DFT results

WC gives the (11-20) surface of Ag2AuIn in P3m1 (6.0 Å film) (remark: doubtful: it includes the strain energy of another functional's geometry) a surface energy of 0.96 J/m2.
r2SCAN meta-GGA gives La6AlSb2 in P-62m an energy of formation of -0.78 eV/atom.